Relaxed structures from a DFT study of an O vacancy near the interface of amorphous SiO2 on β-Ga2O3(-201)

They can include metastable forms and reference structures, such as a clean host or a free molecule. Learned potentials proposed many of the starting structures, and made any amorphous part.

A periodic cell (Ga120O311Si66, charge +1, net moment 1 μB), relaxed in HSE06:
497
Lattice="10.9108 10.5813 0 -10.2616 10.5813 0 0 0 27.0751" pbc="T T T"
Ga -6.459 6.815 0.287
Ga 4.139 6.902 0.29
Ga -2.184 11.179 0.326
Ga -0.271 2.961 0.645
Ga 0.021 13.489 0.627
Ga 1.823 4.808 0.676
Ga 2.053 15.401 0.665
O 3.577 5.202 0.768
O -2.475 9.396 0.825
O -0.423 11.706 0.826
O -0.696 1.166 0.909
O -4.762 7.206 0.9
O 5.862 7.177 0.925
O 3.799 15.792 0.908
O -1.484 6.648 1.04
O 8.008 9.358 0.965
O 1.776 13.647 1.042
O 1.474 3.082 1.131
O -8.278 10.929 1.139
O -1.339 17.139 1.097
O 0.369 8.952 1.206
O 2.639 10.911 1.156
O 0.419 19.505 1.245
O -7.563 8.053 1.297
Ga -4.157 8.866 1.264
Ga 8.571 11.059 1.317
O -3.276 12.223 1.34
O 3.109 8.021 1.425
Ga 6.346 8.825 1.437
O -5.419 10.139 1.406
O -4.294 4.532 1.482
O 7.3 12.289 1.463
O -6.12 12.988 1.46
O 4.499 13.008 1.489
O -3.925 15.057 1.457
O -1.489 3.917 1.562
O 5.193 10.153 1.625
O -1.165 14.457 1.566
O 0.904 6.001 1.702
O 1.126 16.624 1.659
Ga -1.488 8.43 2.178
Ga -5.661 14.693 2.193
Ga 4.879 14.719 2.237
Ga -7.008 9.628 2.313
Ga -9.952 10.676 2.29
Ga 0.492 10.66 2.261
Ga -4.903 11.807 2.268
Ga 2.833 12.697 2.345
Ga -2.787 13.798 2.281
Ga -3.644 16.673 2.339
Ga -1.234 18.929 2.257
Ga -3.126 3.347 2.351
Ga -4.014 6.16 2.357
Ga 1.549 7.574 2.441
Ga 5.653 11.855 2.418
Ga -7.745 12.731 2.415
Ga 1.841 18.149 2.394
Ga -0.837 5.494 2.534
Ga 3.557 9.659 2.462
Ga -0.549 16.037 2.555
O -3.356 8.014 2.925
O 7.212 7.994 3.044
O 9.408 10.252 3.026
O -1.044 10.035 3.191
O 1.148 12.124 3.235
O 0.857 1.552 3.35
O -8.895 9.326 3.303
O 1.753 9.349 3.343
O 3.03 3.717 3.389
O -2.61 5.32 3.436
O -5.503 5.718 3.406
O 5.107 5.685 3.38
O -0.504 7.306 3.399
O -6.768 11.313 3.393
O -4.438 13.442 3.426
O 3.304 14.279 3.377
O -0.21 17.905 3.449
O 3.851 11.386 3.489
O 6.138 13.5 3.5
O -2.274 15.908 3.46
O -6.029 8.558 3.602
O -3.866 10.674 3.562
O -1.681 12.83 3.614
O -2.004 2.315 3.654
O 0.182 4.395 3.721
O 4.586 8.56 3.702
O 6.748 10.707 3.678
O 0.494 14.959 3.715
O 2.371 6.557 3.8
O 2.662 17.134 3.753
Ga -2.201 11.164 4.135
Ga -0.304 2.71 4.217
Ga 1.888 4.845 4.237
Ga -4.375 9.056 4.217
Ga 0.003 13.257 4.183
Ga 2.196 15.417 4.241
Ga -6.539 6.919 4.263
Ga 4.096 6.888 4.275
Ga 6.231 9.074 4.313
Ga 8.369 11.272 4.279
Ga -9.027 9.422 5.234
Ga 1.581 9.431 5.243
Ga -4.644 13.658 5.239
Ga -2.778 5.23 5.296
Ga -0.617 7.334 5.273
Ga -6.834 11.512 5.258
Ga 3.764 11.542 5.334
Ga 5.943 13.679 5.311
Ga -2.473 15.816 5.305
Ga -0.316 17.913 5.321
O 1.061 7.776 5.842
O -7.344 9.832 5.799
O -5.147 11.974 5.815
O -2.954 14.13 5.829
O 1.377 18.351 5.841
O -3.265 3.556 5.871
O -1.085 5.655 5.865
O 3.253 9.854 5.855
O 5.454 11.997 5.898
O -0.778 16.233 5.882
O -3.978 6.413 6.016
O 6.606 6.429 6.033
O -1.833 8.515 5.975
O 8.742 8.54 6.002
O -4.549 9.158 6.038
O -10.21 10.62 5.988
O 0.402 10.629 5.997
O -2.348 11.288 6.01
O -0.462 2.816 6.078
O 1.714 4.915 6.095
O -6.72 7.043 6.097
O 3.883 7.033 6.114
O 6.042 9.186 6.123
O 8.245 11.321 6.106
O -7.974 12.714 6.065
O 2.602 12.738 6.096
O -0.142 13.393 6.051
O -5.789 14.831 6.074
O 4.776 14.848 6.098
O 2.025 15.51 6.096
Ga -1.178 10.045 7.018
Ga 0.724 1.566 7.078
Ga -2.263 2.483 7.117
Ga 2.925 3.666 7.108
Ga -0.047 4.556 7.105
Ga -5.513 5.804 7.101
Ga 5.074 5.792 7.106
Ga 2.111 6.672 7.085
Ga -3.364 7.931 7.08
Ga 7.213 7.935 7.13
Ga -6.337 8.808 7.106
Ga 4.253 8.811 7.142
Ga 9.409 10.049 7.08
Ga -4.153 10.946 7.093
Ga 1.036 12.149 7.084
Ga -1.947 13.045 7.053
Ga 3.23 14.265 7.135
Ga 0.259 15.132 7.107
Ga 2.421 17.255 7.094
Ga 6.423 10.96 7.184
O -1.064 1.228 8.102
O 1.128 3.316 8.149
O 3.298 5.415 8.117
O 0.557 6.095 8.109
O -5.125 7.558 8.077
O 5.463 7.558 8.108
O -7.891 8.218 8.088
O 2.694 8.212 8.102
O -2.964 9.684 8.053
O 7.63 9.695 8.108
O -5.723 10.367 8.074
O 4.857 10.372 8.138
O -0.758 11.808 8.07
O -3.482 12.466 8.122
O -1.306 14.541 8.141
O 3.608 16.009 8.123
O 0.868 16.677 8.114
O -1.609 3.976 8.161
O -0.157 8.959 8.232
O 7.114 12.484 8.191
O 1.433 13.909 8.158
O -4.467 4.731 8.316
O -2.313 6.825 8.271
O -8.541 11.063 8.302
O 2.036 11.076 8.321
O -4.139 15.304 8.311
O -1.99 17.404 8.294
O 0.174 19.531 8.252
O -6.317 13.192 8.363
O 4.26 13.206 8.388
Ga -0.627 7.288 8.821
Ga -2.792 5.168 8.906
Ga -9.053 9.396 8.87
Ga 1.524 9.398 8.861
Ga -2.468 15.737 8.912
Ga -0.305 17.865 8.85
Ga -6.868 11.529 8.96
Ga 3.701 11.545 8.989
Ga -4.643 13.649 8.957
Ga 5.931 13.67 8.988
Ga -5.304 7.662 9.947
Ga -3.145 9.81 9.93
Ga -0.903 11.913 9.92
Ga -1.217 1.332 9.95
Ga 0.974 3.421 10.03
Ga 3.149 5.52 9.976
Ga 5.284 7.668 9.975
Ga 7.44 9.822 9.985
Ga 1.282 14.007 10.041
Ga 3.457 16.106 9.983
O -3.58 8.082 10.38
O 7.007 8.09 10.41
O -1.423 10.238 10.382
O 9.169 10.241 10.41
O -5.757 5.963 10.461
O 4.84 5.962 10.47
O 0.438 1.768 10.573
O 2.651 3.872 10.602
O 0.745 12.349 10.567
O 2.961 14.459 10.612
O -0.744 7.301 10.673
O -6.393 8.908 10.667
O 4.2 8.912 10.698
O 1.327 9.409 10.692
O -0.431 17.889 10.696
O 1.647 19.993 10.697
O -2.899 5.2 10.772
O 2.054 6.763 10.774
O -4.275 10.939 10.79
O 6.314 10.951 10.845
O -7.105 11.717 10.771
O 3.473 11.726 10.797
O -4.614 13.823 10.809
O 5.954 13.83 10.838
O -2.585 15.789 10.783
O 2.355 17.351 10.759
O -0.203 4.572 10.925
O 0.106 15.159 10.934
O -1.936 12.865 11.249
O 8.657 12.871 11.267
Ga -2.602 7.031 11.598
Ga -0.356 9.165 11.601
Ga -2.287 17.62 11.627
Ga -0.032 19.747 11.625
Ga 0.515 6.18 11.685
Ga -7.877 8.366 11.736
Ga 0.832 16.762 11.697
Ga 2.714 8.362 11.755
Ga -4.517 15.502 11.819
Ga 6.048 15.502 11.82
Ga -5.915 10.448 11.934
Ga -8.764 11.282 11.908
Ga 1.817 11.275 11.905
Ga -3.833 12.413 11.947
Ga -1.794 4.138 11.97
Ga 4.669 10.452 11.97
Ga 6.745 12.434 12.003
Ga -6.717 13.378 12.013
Ga 3.857 13.385 12.032
Ga -1.489 14.72 11.982
O -1.939 8.644 12.438
O 8.645 8.652 12.472
O -4.217 6.474 12.608
O 6.361 6.482 12.644
O 0.119 10.747 12.627
O 10.709 10.757 12.635
O -7.636 10.002 12.672
O 2.941 10 12.688
O 4.196 4.414 12.829
O 0.69 7.856 12.837
O -5.493 12.164 12.755
O 5.076 12.173 12.789
O 4.505 15.011 12.848
O 1.012 18.432 12.841
O 1.931 2.309 12.923
O -1.627 5.938 12.939
Ga -1.138 11.987 12.912
Ga 9.449 11.994 12.929
O 2.242 12.887 12.921
O 1.425 5.152 13.015
O -6.94 7.278 12.999
O 3.659 7.278 13.029
O 1.746 15.739 13.024
O -1.308 16.528 12.954
O -4.885 9.366 13.158
O 5.696 9.374 13.199
O 7.277 14.249 13.178
O -3.294 14.276 13.163
O -0.896 3.105 13.342
O -2.779 11.317 13.314
O 7.81 11.326 13.344
O -0.578 13.679 13.332
Ga -3.109 9.506 13.514
Ga 7.472 9.515 13.544
Ga 3.095 5.676 13.596
Ga 3.41 16.276 13.63
Ga 0.844 3.54 13.742
Ga -5.201 7.633 13.701
Ga 1.16 14.118 13.73
Ga 5.382 7.644 13.767
Si -2.193 6.559 14.409
Si -1.874 17.15 14.424
O -3.209 7.843 14.501
Si 0.536 7.872 14.47
O 7.368 7.85 14.541
Si 0.855 18.454 14.472
Si -3.634 3.857 14.833
Si -3.298 14.447 14.819
O 1.143 19.957 14.945
O -0.829 7.201 15.038
O 0.822 9.364 14.981
O -0.511 17.796 15.047
O 1.648 6.855 15.062
O 1.956 17.431 15.081
O -2.822 5.244 15.15
O -2.49 15.829 15.164
O -5.772 7.206 15.375
O 1.059 14.748 15.44
O 0.744 4.191 15.452
O 4.802 7.295 15.459
O -2.638 13.124 15.499
O 7.944 13.125 15.532
O -4.781 14.556 15.498
O 5.789 14.554 15.506
O 3.137 5.15 15.647
O -1.027 10.986 15.633
O 9.525 10.952 15.649
O 3.434 15.745 15.698
Si 1.502 5.497 15.957
Si 1.782 16.063 15.968
Si 0.461 10.453 16.111
Si 0.769 21.019 16.096
O 1.099 1.15 16.26
O 1.451 11.738 16.261
Si 4.163 4.081 16.406
Si 8.38 11.847 16.415
Si -2.191 11.857 16.388
O -7.033 13.349 16.403
Si 4.485 14.681 16.435
O 3.53 13.387 16.458
Si -5.749 8.005 16.733
Si 4.794 8.04 16.847
O -6.712 9.331 16.806
O -3.431 10.929 16.874
O 7.117 10.963 16.93
O 3.816 9.356 16.951
O -4.227 8.474 17.086
O 6.308 8.514 17.249
Si -8.167 12.57 17.256
Si 2.388 12.599 17.29
O 0.968 5.946 17.387
O 1.139 16.481 17.362
O 0.834 20.139 17.436
O 0.497 9.626 17.485
O -1.421 12.343 17.708
O 9.2 12.304 17.718
O 4.449 4.552 17.934
O -6.317 7.125 17.987
Si -3.869 9.774 17.959
O 4.831 15.154 17.952
O 4.187 7.114 18.052
Si 6.675 9.852 18.066
O -2.54 4.126 18.221
O -7.3 11.587 18.169
O 3.271 11.66 18.229
O 1.3 2.958 18.286
Si -6.807 10.072 18.254
O 1.525 13.525 18.307
O -2.276 14.731 18.281
Si 3.73 10.143 18.373
O -1.421 6.386 18.715
Si -5.691 5.908 18.825
Si 0.2 6.28 18.773
O -5.254 10.108 18.785
Si 0.411 16.819 18.772
O -1.212 16.983 18.817
Si -2.137 2.721 18.89
Si 4.768 5.863 18.873
O -4.091 6.135 18.854
O 5.29 10.199 18.889
Si -1.899 13.294 18.899
Si 1.316 19.743 18.925
Si 0.915 9.267 19.003
O -2.641 9.471 18.976
O -3.898 16.688 18.965
Si -2.672 5.455 19.135
O -8.004 9.383 19.128
O 7.934 9.631 19.07
Si -2.462 16.031 19.227
O 0.717 7.697 19.299
O 2.497 9.536 19.272
O 1.043 18.199 19.263
O -3.271 12.719 19.548
O 7.451 12.746 19.646
Si 0.655 3.449 19.695
O 0.601 5.064 19.75
Si 0.872 13.999 19.722
O 0.799 15.61 19.748
O -0.842 2.856 19.839
O 0.295 20.611 19.844
O -0.176 10.13 19.866
O -0.623 13.387 19.883
Si -1.72 9.767 20.28
Si 9.006 9.784 20.278
O 4.666 16.497 20.346
O 4.11 5.78 20.358
O -2.631 4.98 20.682
O -2.481 15.518 20.767
O 1.474 2.986 20.989
Si -3.555 12.092 21.022
O 1.69 13.605 21.031
O -2.502 10.885 21.139
Si 7.403 12.113 21.142
O 8.608 11.051 21.188
O -5.11 11.643 21.176
O -1.263 19.055 21.234
O -1.525 8.533 21.31
O 6.025 11.327 21.424
O -7.572 10.382 21.747
O 3.903 12.711 21.848
O 3.625 10.048 21.939
Si 4.76 16.137 21.938
Si 4.195 5.52 21.979
Si -3.23 4.365 22.058
O -3.132 13.232 22.078
Si -3.162 14.845 22.083
Si 4.617 11.331 22.227
Si -6.34 11.394 22.203
O 7.749 13.328 22.151
Si 2.77 13.788 22.208
O -4.726 15.229 22.201
O 6.113 15.291 22.167
O 3.448 15.249 22.275
Si 2.099 3.283 22.445
O 0.933 8.718 22.404
O 2.838 4.735 22.463
O 1.056 19.267 22.502
O -6.984 12.797 22.642
Si -0.696 8.663 22.706
Si -0.569 19.033 22.7
Si -8.661 9.754 22.828
O 4.365 6.855 22.899
Si 2.35 9.469 22.869
O -6.061 6.813 22.969
O -2.333 4.985 23.241
O -2.277 15.341 23.326
O -1.121 10.051 23.443
O -9.435 11.031 23.424
O -1.007 17.666 23.441
O 9.048 9.681 23.533
O -5.683 10.797 23.547
O 1.822 10.863 23.495
O 0.936 3.023 23.605
O -1.217 7.394 23.566
O 2.055 13.474 23.637
O 5.004 11.462 23.797
O -7.698 9.123 23.957
Si -2.148 16.724 24.14
Si -2.29 6.321 24.151
O 6.652 6.792 24.193
O 5.427 8.968 24.23
O -3.811 6.815 24.288
Si 5.14 7.365 24.263
Si 0.389 1.668 24.353
Si -5.393 7.114 24.45
Si 1.58 12.145 24.415
O -1.229 1.441 24.648
Si -6.393 9.836 24.617
Si 8.811 10.613 24.808
O -0.005 12.14 24.761
O -5.353 8.677 24.948
Si 5.591 10.428 24.877
Si -0.992 10.825 24.855
O 7.201 10.777 25.135
O -1.781 5.949 25.624
O 4.293 6.99 25.565
O -2.324 11.301 25.6
O 4.65 16.99 25.599
O -1.722 16.387 25.653
O 1.139 1.55 25.826
O -0.33 9.704 25.835
O 2.405 11.965 25.8
O -6.866 10.693 25.916
O 9.476 9.81 26.054
O -9.139 9.53 26.187
O 4.581 10.518 26.169
O 0.297 17.931 26.233
O 0.466 7.252 26.317
O 2.183 9.344 26.252
Si 0.703 8.816 26.647
Si 3.015 10.712 26.627
Si -8.331 10.878 26.559
O 0.181 4.687 26.705
O 0.404 15.305 26.69
Si 0.393 19.471 26.663
Si -0.664 6.14 26.751
Si -0.588 16.655 26.751

A periodic cell (Ga120O311Si66), relaxed in HSE06:
497
Lattice="10.9108 10.5813 0 -10.2616 10.5813 0 0 0 27.0751" pbc="T T T"
Ga -6.483 6.846 0.304
Ga 4.088 6.857 0.303
Ga -2.274 11.191 0.368
Ga 8.307 11.191 0.372
Ga -0.334 2.91 0.668
Ga 1.748 4.779 0.699
Ga -0.016 13.495 0.661
Ga 2.061 15.369 0.69
O -0.82 1.13 0.845
O 3.5 5.185 0.831
O 3.816 15.765 0.833
O -4.771 7.192 0.926
O 5.806 7.196 0.909
O -2.552 9.419 0.912
O 8.032 9.417 0.906
O -0.495 11.716 0.852
O 1.419 3.042 1.119
O -1.625 6.556 1.065
O 1.735 13.634 1.121
O -1.31 17.137 1.062
O -8.205 10.914 1.222
O 2.368 10.891 1.21
Ga -4.218 8.855 1.345
O 0.18 8.902 1.268
Ga 6.362 8.858 1.334
O 0.487 19.482 1.271
O -7.553 8.014 1.384
O 3.017 8.021 1.373
O -3.33 12.235 1.41
O 7.252 12.237 1.41
O -4.306 4.49 1.476
O -5.459 10.127 1.541
O 5.119 10.13 1.527
O -6.155 12.976 1.492
O 4.423 12.976 1.489
O -3.98 15.072 1.472
O -1.53 3.88 1.59
O -1.207 14.464 1.591
O 0.82 5.997 1.691
O 1.142 16.582 1.691
Ga -5.716 14.687 2.218
Ga 4.867 14.687 2.218
Ga -4.017 6.117 2.345
Ga -1.562 8.478 2.284
Ga -10.123 10.674 2.283
Ga 0.466 10.677 2.281
Ga -4.951 11.811 2.343
Ga 5.629 11.811 2.339
Ga -2.834 13.827 2.306
Ga 7.751 13.827 2.307
Ga -3.693 16.701 2.335
Ga -1.241 19.058 2.281
Ga 1.473 7.561 2.431
Ga -7.071 9.623 2.425
Ga 3.51 9.624 2.419
Ga -7.796 12.692 2.414
Ga 2.785 12.703 2.415
Ga 1.805 18.142 2.428
Ga -0.585 16.065 2.547
Ga -0.907 5.481 2.551
O -3.394 8.021 2.987
O 7.184 8.019 2.977
O 0.772 1.543 3.307
O -8.888 9.323 3.333
O 1.698 9.324 3.336
O -1.068 10.07 3.262
O 9.513 10.071 3.263
O 1.101 12.126 3.305
O 2.963 3.702 3.392
O 5.06 5.698 3.381
O -0.558 7.303 3.423
O 3.288 14.284 3.397
O 5.384 16.276 3.388
O -0.241 17.882 3.423
O -2.644 5.34 3.462
O -6.794 11.34 3.468
O 3.788 11.34 3.461
O -4.486 13.466 3.463
O 6.095 13.464 3.462
O -2.322 15.922 3.459
O -3.902 10.695 3.643
O 6.68 10.692 3.636
O -2.064 2.287 3.657
O 0.124 4.391 3.735
O 4.527 8.549 3.672
O -6.056 8.55 3.682
O -1.737 12.868 3.657
O 0.448 14.975 3.735
O 2.312 6.546 3.787
O 2.636 17.129 3.79
Ga -0.371 2.696 4.204
Ga 1.833 4.832 4.24
Ga -2.235 11.198 4.175
Ga 8.346 11.198 4.173
Ga -0.045 13.28 4.202
Ga 2.156 15.416 4.241
Ga -6.552 6.887 4.27
Ga 4.033 6.886 4.267
Ga -4.403 9.063 4.267
Ga 6.179 9.061 4.261
Ga -9.046 9.421 5.232
Ga 1.542 9.421 5.232
Ga -2.816 5.229 5.304
Ga -0.654 7.324 5.292
Ga -6.852 11.518 5.314
Ga 3.734 11.518 5.309
Ga -4.667 13.659 5.273
Ga 5.917 13.661 5.272
Ga -2.491 15.81 5.3
Ga -0.33 17.904 5.291
O -7.371 9.839 5.848
O 3.217 9.839 5.845
O -3.305 3.554 5.864
O -1.125 5.652 5.891
O 1.027 7.771 5.853
O -5.168 11.987 5.876
O 5.418 11.986 5.872
O -2.978 14.135 5.864
O -0.801 16.232 5.891
O 1.35 18.352 5.854
O -4.005 6.416 6.035
O 6.581 6.415 6.033
O -1.86 8.511 6.004
O 8.726 8.511 6.003
O -10.206 10.618 6.02
O 0.381 10.617 6.019
O 8.216 11.297 6.05
O -0.493 2.811 6.074
O 1.68 4.915 6.102
O -6.738 7.028 6.111
O 3.849 7.028 6.107
O -4.57 9.166 6.088
O 6.016 9.164 6.082
O -2.368 11.298 6.051
O -8.002 12.722 6.093
O 2.585 12.722 6.091
O -0.166 13.393 6.073
O -5.821 14.832 6.089
O 4.765 14.833 6.091
O 2.005 15.497 6.103
Ga -1.197 10.042 7.036
Ga 9.388 10.041 7.035
Ga 0.696 1.562 7.085
Ga -2.288 2.462 7.076
Ga 2.894 3.671 7.12
Ga -0.081 4.547 7.109
Ga -5.535 5.792 7.104
Ga 5.052 5.791 7.101
Ga 2.08 6.668 7.086
Ga -3.389 7.927 7.107
Ga 7.197 7.926 7.103
Ga -6.356 8.803 7.125
Ga 4.231 8.803 7.122
Ga -4.17 10.944 7.131
Ga 6.416 10.945 7.128
Ga 1.022 12.143 7.083
Ga -1.962 13.042 7.075
Ga 3.219 14.252 7.12
Ga 0.244 15.128 7.109
Ga 2.405 17.25 7.088
O -1.093 1.224 8.088
O 3.272 5.416 8.12
O 0.532 6.087 8.12
O -5.144 7.554 8.097
O 5.443 7.553 8.093
O -7.91 8.206 8.104
O 2.677 8.205 8.101
O -2.976 9.683 8.083
O 7.609 9.682 8.081
O -5.74 10.362 8.113
O 4.847 10.362 8.109
O -0.766 11.806 8.087
O 3.597 15.997 8.123
O 0.856 16.669 8.12
O 1.098 3.319 8.159
O -1.641 3.956 8.16
O -3.491 12.464 8.162
O 7.094 12.465 8.161
O 1.424 13.9 8.159
O -1.315 14.536 8.16
O -4.489 4.725 8.324
O -2.338 6.82 8.296
O -0.178 8.956 8.251
O -8.565 11.072 8.327
O 2.023 11.072 8.325
O -4.164 15.305 8.322
O -2.015 17.401 8.295
O 0.145 19.537 8.252
O -6.342 13.198 8.383
O 4.244 13.197 8.382
Ga -0.648 7.282 8.828
Ga -0.325 17.864 8.827
Ga -2.811 5.153 8.908
Ga -9.078 9.394 8.858
Ga 1.51 9.394 8.856
Ga -2.486 15.733 8.905
Ga -6.89 11.532 8.973
Ga 3.698 11.53 8.971
Ga -4.663 13.649 8.966
Ga 5.922 13.65 8.966
Ga -1.232 1.333 9.931
Ga 7.433 9.815 9.95
Ga -0.905 11.916 9.929
Ga 0.955 3.423 10.035
Ga 3.13 5.521 9.974
Ga -5.311 7.667 9.959
Ga 5.275 7.667 9.955
Ga -3.153 9.818 9.953
Ga 1.283 14.003 10.034
Ga 3.459 16.102 9.976
O -3.59 8.09 10.403
O 6.995 8.088 10.404
O -1.43 10.246 10.404
O 9.154 10.245 10.405
O -5.761 5.967 10.473
O 4.822 5.967 10.466
O 0.416 1.77 10.58
O 2.632 3.877 10.612
O 0.744 12.351 10.579
O 2.959 14.457 10.612
O -0.758 7.303 10.682
O -6.392 8.911 10.69
O 4.192 8.912 10.683
O 1.321 9.411 10.69
O -0.434 17.882 10.681
O 1.645 19.991 10.692
O -2.916 5.2 10.782
O 2.036 6.764 10.769
O -4.276 10.943 10.825
O 6.309 10.941 10.819
O -7.113 11.723 10.787
O 3.475 11.722 10.785
O -4.628 13.819 10.821
O 5.956 13.82 10.822
O -2.591 15.778 10.78
O 2.366 17.344 10.773
O -0.221 4.573 10.933
O 0.106 15.153 10.933
O -1.935 12.866 11.26
O 8.647 12.866 11.263
Ga -2.606 7.036 11.607
Ga -0.358 9.168 11.604
Ga -2.281 17.614 11.605
Ga -0.036 19.748 11.604
Ga 0.5 6.181 11.688
Ga -7.882 8.365 11.744
Ga 2.704 8.365 11.738
Ga 0.828 16.76 11.686
Ga -4.523 15.502 11.796
Ga 6.067 15.502 11.805
Ga 4.669 10.447 11.949
Ga -8.77 11.278 11.904
Ga 1.819 11.278 11.902
Ga -1.81 4.136 11.982
Ga -5.917 10.448 11.954
Ga -3.836 12.421 11.976
Ga 6.75 12.417 11.968
Ga -6.721 13.375 12.012
Ga 3.869 13.376 12.011
Ga -1.484 14.714 11.98
O -1.935 8.646 12.452
O 8.651 8.642 12.455
O -4.215 6.475 12.628
O 6.37 6.468 12.626
O 0.124 10.748 12.633
O 10.707 10.748 12.632
O -7.643 10.001 12.681
O 2.944 9.999 12.678
O 4.2 4.414 12.825
O 0.696 7.858 12.832
O -5.5 12.166 12.776
O 5.089 12.165 12.773
O 4.524 14.996 12.829
O 1.017 18.433 12.83
O 1.927 2.307 12.926
O -1.617 5.948 12.943
Ga -1.133 11.988 12.913
Ga 9.451 11.988 12.916
O 2.256 12.885 12.924
O -1.297 16.522 12.942
O 1.422 5.156 13.014
O -6.932 7.282 13.019
O 3.656 7.277 13.004
O 1.748 15.736 13.015
O -4.883 9.371 13.181
O 5.703 9.368 13.174
O -3.277 14.249 13.17
O 7.302 14.27 13.167
O -0.895 3.098 13.34
O -2.77 11.32 13.337
O 7.813 11.318 13.335
O -0.568 13.678 13.34
Ga -3.105 9.511 13.525
Ga 7.479 9.507 13.524
Ga 3.098 5.677 13.579
Ga 3.422 16.258 13.585
Ga 0.843 3.54 13.734
Ga -5.197 7.637 13.722
Ga 5.387 7.634 13.716
Ga 1.171 14.117 13.732
Si -2.174 6.574 14.414
Si -1.858 17.144 14.412
O 7.384 7.842 14.517
O -3.191 7.853 14.519
Si 0.556 7.883 14.464
Si 0.87 18.456 14.461
Si -3.605 3.869 14.821
Si -3.273 14.43 14.823
O 1.171 19.956 14.942
O -0.809 7.217 15.039
O 0.86 9.38 14.953
O -0.494 17.792 15.037
O 1.664 6.862 15.058
O 1.978 17.44 15.061
O -2.795 5.254 15.155
O -2.47 15.82 15.155
O 0.751 4.193 15.444
O -5.72 7.256 15.42
O 4.837 7.265 15.406
O 1.083 14.762 15.443
O -2.617 13.114 15.53
O 7.97 13.131 15.511
O -4.766 14.54 15.481
O 5.818 14.555 15.493
O 3.149 5.153 15.628
O -0.992 10.978 15.649
O 9.587 10.99 15.628
O 3.472 15.747 15.647
Si 1.514 5.497 15.943
Si 1.83 16.075 15.945
Si -10.1 10.44 16.093
Si 0.501 10.441 16.11
O 1.162 1.129 16.295
O 1.486 11.726 16.308
Si 4.182 4.091 16.388
Si -2.145 11.852 16.418
Si 8.421 11.857 16.387
O -7.032 13.376 16.421
Si 4.509 14.692 16.411
O 3.555 13.397 16.454
Si -5.687 8.048 16.778
Si 4.866 8.048 16.77
O -6.628 9.392 16.841
O 3.926 9.391 16.855
O 7.18 10.936 16.884
O -3.367 10.93 16.958
O -4.164 8.488 17.184
O 6.39 8.49 17.166
Si -8.134 12.576 17.294
Si 2.445 12.592 17.314
O 0.976 5.936 17.374
O 0.546 9.555 17.446
O 1.259 16.507 17.365
O 0.838 20.134 17.43
O -1.342 12.339 17.719
O 9.2 12.323 17.71
O 4.498 4.58 17.903
O 4.837 15.184 17.923
O 4.253 7.148 17.989
O -6.31 7.166 18.007
Si 6.76 9.809 18.009
Si -3.801 9.788 18.062
O -2.531 4.159 18.18
O -7.213 11.64 18.209
O 3.361 11.648 18.222
O -2.219 14.718 18.22
O 1.292 2.929 18.324
Si -6.748 10.116 18.295
Si 3.829 10.126 18.306
O 1.614 13.519 18.356
O -1.413 6.413 18.705
O -1.127 16.991 18.717
Si -5.694 5.926 18.816
Si 4.863 5.905 18.797
O -4.095 6.157 18.835
Si 0.208 6.273 18.759
O 5.381 10.154 18.84
O -3.801 16.717 18.841
Si 0.495 16.851 18.75
Si -2.171 2.747 18.863
O -5.205 10.128 18.858
Si -1.829 13.308 18.891
Si 1.336 19.785 18.925
Si 1.025 9.216 18.952
O 8.009 9.561 19.019
Si -2.674 5.48 19.106
O -7.988 9.444 19.123
O -2.574 9.51 19.102
Si -2.378 16.047 19.129
O 2.611 9.456 19.162
O 0.776 7.665 19.297
O 1.079 18.239 19.275
O -3.175 12.73 19.591
O 7.388 12.796 19.585
Si 0.612 3.441 19.711
O 0.58 5.055 19.735
Si 0.933 14.037 19.742
O 0.87 15.648 19.738
O -0.893 2.866 19.833
O -0.003 10.118 19.835
O 0.317 20.674 19.83
O -0.563 13.436 19.876
O 4.264 5.859 20.297
Si -1.526 9.793 20.326
Si 9.029 9.817 20.26
O 4.648 16.475 20.329
O -2.662 4.99 20.645
O -2.379 15.563 20.672
O 1.36 3.009 21.049
O 8.496 11.072 21.101
Si -3.303 12.108 21.092
Si 7.314 12.152 21.082
O 1.691 13.672 21.093
O -2.131 11.016 21.172
O -4.747 11.425 21.331
O -1.162 19.156 21.298
O -1.313 8.57 21.37
O 5.891 11.446 21.36
O -7.264 10.245 21.735
O 3.411 10.233 21.812
Si 4.34 5.546 21.898
Si 4.745 16.172 21.935
Si -3.251 4.374 22.026
O 3.877 12.884 22.047
Si -2.999 14.93 22.032
O -6.735 12.849 22.116
O -2.945 13.314 22.101
O 7.702 13.339 22.1
O -4.569 15.282 22.142
Si -6.13 11.374 22.17
Si 4.504 11.422 22.189
O 6.093 15.314 22.164
Si 2.312 3.291 22.312
O 2.986 4.753 22.296
Si 2.69 13.922 22.326
O 3.391 15.375 22.341
O 1.196 19.359 22.548
Si -0.628 8.664 22.848
O 1.042 8.761 22.779
Si -8.428 9.756 22.823
Si -0.454 19.241 22.76
O 4.426 6.821 22.891
O -6.046 6.877 22.915
Si 2.336 9.786 23.035
O -2.287 4.959 23.169
O -2.083 15.521 23.21
O -9.072 11.15 23.286
O 1.57 11.185 23.32
O -1.218 10.022 23.528
O 9.265 10.003 23.501
O -1.203 7.361 23.626
O -0.981 17.931 23.555
O 1.475 3.067 23.704
O -5.765 11.116 23.72
O 1.867 13.685 23.729
O 4.821 11.236 23.764
O -7.538 9.172 24.033
Si -2.286 6.251 24.14
Si -2.052 16.842 24.137
O -3.818 6.694 24.23
O 6.684 6.739 24.249
Si 5.141 7.194 24.323
Si 0.925 1.699 24.383
Si -5.339 7.197 24.371
O 5.298 8.8 24.404
Si 1.292 12.324 24.404
Si 4.197 9.949 24.531
O -5.06 8.784 24.627
O -0.652 1.591 24.729
Si -6.206 9.888 24.652
O -0.288 12.21 24.752
Si 9.313 10.83 24.887
Si -1.233 10.864 24.903
O -1.886 5.804 25.623
O -6.26 6.688 25.58
O 4.246 6.729 25.569
O -2.559 11.367 25.644
O -1.599 16.429 25.615
O 8.003 11.327 25.653
O -8.587 11.989 25.802
O 2.016 12.024 25.836
O 9.903 9.707 25.917
O -0.706 9.732 25.962
O -6.521 10.438 26.14
O 4.024 10.384 26.095
O 1.757 9.377 26.249
O 0.205 7.241 26.311
O -8.81 9.371 26.333
O 0.525 17.82 26.308
O 0.109 4.644 26.724
Si 0.339 8.788 26.695
Si -8.019 10.736 26.672
Si 2.555 10.731 26.662
O 0.411 15.233 26.714
Si 0.669 19.366 26.699
Si -0.814 6.046 26.782
Si -0.511 16.637 26.769
